Simulation summary

## B<sub>4</sub>N<sub>2</sub>PAs [Cm]
HSE06 results
remark: doubtful: it includes the strain energy of another functional's geometry
E<sub>f</sub>: -0.08 eV/atom

## FeSn4 [P4/mcc]
GGA-PBEsol results
E<sub>f</sub>: -0.03 eV/atom

## Cs<sub>2</sub>AuRhF<sub>6</sub> [Fm-3m]
HSE06 results
E<sub>f</sub>: -2.02 eV/atom

## Cu<sub>2</sub>GeSe<sub>2</sub>Te [Imm2]
HSE06 results
remark: doubtful: it includes the strain energy of another functional's geometry
E<sub>f</sub>: -0.31 eV/atom

## ordered TiSe<sub>0.5</sub>S<sub>0.5</sub> [P-3m1]
r²SCAN results
E<sub>f</sub>: -1.41 eV/atom

## Tl<sub>4</sub>F<sub>3</sub>Br [Pmmm]
r²SCAN results
E<sub>f</sub>: -1.56 eV/atom

## orthorhombic Cu2HgSnTe4 [#40]
HSE06 results
E<sub>f</sub>: -0.26 eV/atom

## FeCo<sub>2</sub>Ni<sub>2</sub> [R3m]
MACE-MPA-0 (machine-learned potential) results
E<sub>f</sub>: 0.03 eV/atom

## ZnNi5 [Cmmm]
MS-B86bl results
remark: doubtful: it includes the strain energy of another functional's geometry
E<sub>f</sub>: -0.07 eV/atom

## IrIn2 [Fm-3m]
BLYP results
E<sub>f</sub>: -0.23 eV/atom

## Ta<sub>2</sub>CrAg [P4/mmm]
revTPSS results
E<sub>f</sub>: 0.21 eV/atom

## NbSnPtS<sub>6</sub> [P3m1]
LDA results
remark: doubtful: it includes the strain energy of another functional's geometry
E<sub>f</sub>: -0.71 eV/atom

## AgCu<sub>2</sub>Sn<sub>4</sub> [C2/m]
HSE06 results
E<sub>f</sub>: 0.06 eV/atom

## Ag<sub>2</sub>InGaS<sub>4</sub> [P-3m1]
LDA results
remark: doubtful: it includes the strain energy of another functional's geometry
E<sub>f</sub>: -0.42 eV/atom

## FeZr<sub>2</sub>Ga<sub>2</sub> [P4/mbm]
optB88-vdW results
remark: doubtful: it includes the strain energy of another functional's geometry
E<sub>f</sub>: -0.42 eV/atom

## AgIn<sub>6</sub>Sn [P4/mmm]
PET-MAD-S 1.6 (machine-learned potential) results
remark: doubtful: it relaxed to a cell whose proportions differ from the given one's by over 8%
E<sub>f</sub>: 0.05 eV/atom

## HfTiTe4 [C2/m]
rev-vdW-DF2 results
E<sub>f</sub>: -0.76 eV/atom

## BaFe<sub>2</sub>P<sub>4</sub>O<sub>14</sub> [C2/c]
GGA-PBEsol results
remark: not the ground state
E<sub>f</sub>: -2.18 eV/atom

## K<sub>2</sub>VFCl<sub>4</sub> [P4/mmm]
LDA results
remark: doubtful: it includes the strain energy of another functional's geometry
E<sub>f</sub>: -2.07 eV/atom

## MgCd5Te6 [P3m1]
SevenNet-0 (machine-learned potential) results
E<sub>f</sub>: -0.55 eV/atom

## Au<sub>2</sub>SnBi [P3m1]
PET-OMat-S (machine-learned potential) results
E<sub>f</sub>: -0.11 eV/atom

## BaIn2 [Imma]
rVV10 results
remark: doubtful: it includes the strain energy of another functional's geometry
E<sub>f</sub>: -0.50 eV/atom

## Gd4SnPTe2 [P2/m]
HSE06 results
remark: doubtful: it includes the strain energy of another functional's geometry
E<sub>f</sub>: -1.44 eV/atom

## Au<sub>2</sub>AlGaO<sub>4</sub> [R-3m]
GGA-PBEsol results
E<sub>f</sub>: -1.57 eV/atom